Calculated properties

[DFT-r2SCAN] trigonal ordered Sn1.5Si1.5Pb (space group No. 156), +1% biaxial strain in the (10-10) plane, other dimensions held: strain energy per atom = 2.298 meV atom⁻¹, average in-plane stress (tensile positive) = 1.176 GPa
[DFT-r2SCAN] monoclinic ordered Mg0.75Zn0.25Se0.25Te0.75 (space group No. 8), +1.5% biaxial strain in the (100) plane, other dimensions held: strain energy per atom = 4.124 meV atom⁻¹, average in-plane stress (tensile positive) = 1.394 GPa
[DFT-r2SCAN] ScAg3As2O8 (space group C2/m), +2% uniaxial strain along [010]: strain energy per atom = 1.992 meV atom⁻¹, uniaxial stress (tension positive) = 2.400 GPa
[DFT (LDA)] tetragonal Ga2SiS (space group No. 122), +2% uniaxial strain along [100], other dimensions held: strain energy per atom = 2.608 meV atom⁻¹, uniaxial stress (tension positive) = 2.059 GPa